First-principles data

Calculations on a manganese dopant on a carbon site in zincblende SiC (net charge +2, 3 unpaired e⁻, Mn relaxes off-site to a V-Mn_i-like complex, no scattering by free electrons or holes) with r2SCAN + T-matrix and Boltzmann transport (remark: this method missed its lab check on dopants that give free carriers; the defect's scattering is probably a little low; leaves out scattering by the defect's spin or reorientation; may not be converged in the phonon mesh; rough, as it's largely extrapolated to long waves) yield a κL at 300 K with 1 × 10²¹ defects/cm³ of 67.0 W/m-K.